Simulation summary

Q: What does RPBE give for Ti4CN3 [Pm-3m]?
A: The Poisson's ratio (Voigt–Reuss–Hill average) is 0.198, the polycrystalline longitudinal sound velocity is 10.04 km/s, the polycrystalline transverse sound velocity is 6.166 km/s and the Debye characteristic temperature from elastic data is 944.8 K.

Q: What does DFT-PBE give for Ba4Se3S [Pm-3m]?
A: The Poisson's ratio (Voigt–Reuss–Hill average) is 0.254, the polycrystalline longitudinal sound velocity is 3.752 km/s, the polycrystalline transverse sound velocity is 2.155 km/s and the Debye characteristic temperature from elastic data is 215.8 K.

Task: estimate the DFT (r2SCAN) result for AlSb [F-43m].
Answer: Poisson's ratio (Voigt–Reuss–Hill average) 0.257, theoretical Vickers hardness (Hv, empirical model) 4.886 GPa, polycrystalline longitudinal sound velocity 4.867 km/s, polycrystalline transverse sound velocity 2.783 km/s and Debye characteristic temperature from elastic data 297.8 K
In experiments on it, the Poisson's ratio is 0.26 (polycrystal, 298 K), the microindentation hardness is 400 kgf/mm² (sphalerite, 50 g load), the longitudinal speed of sound is 4.85 km/s (298 K), the transverse speed of sound is 2.84 km/s and the Debye temperature is 295 K (sphalerite, 300 K).

Task: estimate the WC result for silicon-I.
Answer: Poisson's ratio (Voigt–Reuss–Hill average) 0.231, theoretical Vickers hardness (Hv, empirical model) 9.290 GPa, polycrystalline longitudinal sound velocity 8.710 km/s, polycrystalline transverse sound velocity 5.149 km/s and Debye characteristic temperature from elastic data 624.6 K
In experiments on it, the Poisson's ratio is 0.22 (298 K), the Knoop hardness is 1150 kgf/mm² (cubic, 298 K), the longitudinal speed of sound is 9 km/s (anisotropic), the transverse speed of sound is 5.5 km/s and the Debye temperature is 645 K (diamond, 300 K).